With PBEsol ΔSCF on HSE06 geometries, we obtain for an As atom (bonded to 4 Ga at 2.45 to 2.46 Å; 0.7 Å into the GaAs from the interface) in a stack of pseudomorphic Al0.25Ga0.75As on GaAs(001) (remark: atoms' shifts narrowly missed their lab check; one small model of the interface; the alloy is an ordered stand-in) an As 3d XPS peak shift toward higher binding energy from the average position inside the GaAs of 0.01 eV, an As 3d BE shift due to initial-state effects, relative to the average BE inside the GaAs of 0.00 eV and an electronic relaxation contribution to the As 3d BE shift from the average over interior arsenic atoms of the GaAs of 0.01 eV. Calculations on a surface Hf atom (bonded to 5 O, and to O of the adsorbate; 0.9 Å below the adsorbate-free surface's top heavy atom; one of 2 alike) beside reacted EtOH (split into C2H5O (on Hf) and H (on O)) on clean monoclinic HfO₂(001) slab (at a coverage of 0.95/nm²) with r2SCAN on r2SCAN+rVV10 geometries (remark: the surface is metastable, as it has a lower form; other products may be lower) yield a ground-state q_Bader(Hf) of 2.64 e, a Bader atomic charge q(Hf) in the core-hole final state, hole charge counted of 2.78 e and an initial-state ΔBE(Hf 4f7/2) range across like atoms (max − min) of 0.06 eV. With r²SCAN, we obtain for the 10 non-hydroxyl O atoms (those within 4 Å of the defect) at interstitial H (charge -1; as a hydroxyl; nearest metals Zn at 2.6 Å, In at 2.8 Å, Ga at 2.9 Å, Ga at 2.9 Å and In at 3.1 Å) in amorphous InGaZnO4 of low density (5.53 g/cm³) (remark: not checked against measurements; a learned potential made the glass; it may ionize in a larger cell; metals trap two of the electrons, and in HSE06 such forms are almost never as stable as charge +1; without the cell's charged background, about 0.2 eV higher per unit of positive charge) a mean initial-state chemical shift in O 1s binding energy with respect to the same sites in the defect-free host of -0.05 eV. With r2SCAN+rVV10, we obtain for perovskite SrHfO₃ with 1 Mg and 2 Ta both substituting for Hf per 8 formula units (most stable configuration found, cell and ions fully relaxed, P1̄ symmetry) (remark: not checked against measurements) an effective number of nearest neighbors around Mg of 5.9, a maximum displacement d_max of Mg from its ideal site of 0.00 Å, an avg. bond distance for Ta of 1.987 Å, a minimum Ta bond distance d_min of 1.953 Å, an effective number of nearest neighbors around Ta of 6 and a maximum displacement d_max of Ta from its ideal site of 0.00 Å. Calculations on the gas-phase EI fragmentation pathway Mo(CO)₄(PH₃) + e⁻ → [Mo(CO)₃(PH₃)]⁺ + CO + 2e⁻ with B2GP-PLYP-D3(BJ)//ωB97X-D3(BJ) (remark: not checked against measurements) yield a thermodynamic energy threshold E_thr at 0 K of 9.43 eV. With scalar-relativistic CCSD(T), we obtain for a single gas-phase pair of neutral Ge and Tc atoms (classical trajectories on the repulsive branch of the lowest potential curve found, at the stated c.m. energy) (remark: not checked against measurements; less sure, as one determinant describes the pair poorly) a momentum-transport cross section for collisions at 100 eV of 4.35 Å², a momentum-transport cross section for collisions at 300 eV of 2.72 Å² and a momentum-transport cross section for collisions at 1000 eV of 1.47 Å². Calculations on an O atom (in C4H10O3P; bonded to P; accepting an H bond from O) of reacted BuPO3H2 (split into C4H10O3P (on Si) and H (on O)) on dried a-SiO₂ slab with a free OH coverage of 1.4 nm⁻² and strained Si exposed at the surface (at a coverage of 0.69/nm²) with HSE06 ΔSCF on r2SCAN+rVV10 geometries (remark: its lab check passed, but had no case like this; one small patch, and a learned potential made the glass; the surface is metastable, as it has a lower form; other products may be lower) yield a binding energy Eb of the oxygen 1s level with respect to the vacuum level of the surface without adsorbates (calibrated to one measured line) of 537.10 eV and a ΔBE(O 1s) vs. the substrate peak of -1.06 eV. With optB88-vdW//rev-vdW-DF2, we obtain for the reaction Ni(Me-amd)* → Ni* + Me-amd* on Ni(111) (Me-amd: N,N'-dimethylacetamidinate) (remark: this method puts whole depositions too far uphill) a ΔE of reaction with adsorbates at infinite separation of 0.21 eV. With RPBE, we obtain for fcc Rh Σ3 (221̄)/(001) [11̄0] asymmetric tilt grain boundary (remark: not checked against measurements) a separation work of 3.14 J m-2. Calculations on the reaction O-H* + MoO2Cl2 → O-MoO2Cl* + HCl (first ligand exchange) on hydroxylated wurtzite ZnO(0001), OH_br density = 5.6 nm⁻² (br = bridging) (lateral cell area of 1.08 nm²) with HSE06-D3(BJ)//r2SCAN+rVV10 (remark: not checked against measurements; a more strongly bound state lies off this path; other bonds change too; the polar slab has an unscreened field) yield an adsorption energy prior to reaction, negative for binding of -3.39 eV. With PBE0-D3(BJ)//ωB97X-D3(BJ), we obtain for gaseous MoO2(NEt2)⁻ (singlet, anion of: (diethylamido)dioxomolybdenum) an electronic energy of the triplet state with respect to the singlet state of 0.20 eV. Calculations on the reaction HfI* → Hf* + I* on Si-terminated HfSi(210) (axes b < c < a) with harmonic transition-state theory on RPBE//rev-vdW-DF2 yield a log10(kf/s⁻¹) at 200 °C of 2.7, a log10(kf/s⁻¹) at 300 °C of 4.4, a log10(kf/s⁻¹) at 400 °C of 5.6 and a 300 °C reverse rate constant per site at unit coverages, log10(k/s⁻¹) of 12.9.